Calculated properties

| Compound | Space group | Functional | Result |
|---|---|---|---|
| tetragonal Au$_2$YCa | P4/mmm | r²SCAN | width of the hyperbolic region 0.00 eV; average imaginary part of the interband relative permittivity (800–2500 nm) 14 |
| orthorhombic KCsAsP$_2$ | Fmmm | r²SCAN+rVV10 | electron mass parallel to the c-axis 0.26 m_0; m$_e$* along a 0.40 m_0; b-axis electron effective mass 1.5 m_0 |
| CsNpSn2Br8 | P-1 | r²SCAN+rVV10 | convex hull distance ΔE$_{hull}$ 91 meV/atom; cohesive energy (E$_{coh}$) 3.39 eV per atom; ρ$_{calc}$ 4.66 g/cm^3; formation energy per atom including spin-orbit coupling -1.320 eV per atom |
| orthorhombic ZrAgBaF$_7$ | Pnma | r²SCAN | convex hull distance ΔE$_{hull}$ 2 meV/atom; cohesive energy (E$_{coh}$) 5.25 eV per atom; ρ$_{calc}$ 5.30 g/cm^3 |
| monoclinic CaSb$_2$F$_{12}$ | C2 | r²SCAN+rVV10 | ΔE$_f$ -2.87 eV per atom |
| orthorhombic CuSr$_2$S$_3$ | Immm | r²SCAN | ε′(633 nm) 5.2; imaginary permittivity ε″ at 633 nm 0.73 |
| monoclinic Sn$_3$SrS$_4$ | Pm | r²SCAN+rVV10 | modulus of rigidity 23.0 GPa; Young's modulus 58.3 GPa; Poisson coefficient 0.27; ρ$_{calc}$ 4.84 g/cm^3; bulk modulus 40.8 GPa; Ranganathan–Ostoja-Starzewski anisotropy index 1.6 |
| Cu(BF4)2 | C2/m, monoclinic | r²SCAN+U+rVV10 | magnetization M 0.00 μ_B/atom |